Simulation summary

According to r2SCAN on HSE06 geometries, Fe at an interstitial site in β-Si3N4 (Q = 0, S = 1, ~S6) has a net spin on all the Fe atoms of 2.19 electrons, a net spin on all the N atoms of -0.06 electrons and a net spin on all the Si atoms of -0.13 electrons.
According to PBEsol on HSE06 geometries, the Fe–In complex (Fe(i)–In(Si)) in diamond cubic Si in Fd-3m, #227 (defect charge 0, electron spin 3/2, point symmetry close to C_2v) has a net spin on all the Fe atoms of 2.18 electrons, a net spin on all the In atoms of 0.08 electrons and a net spin on all the Si atoms of 0.74 electrons.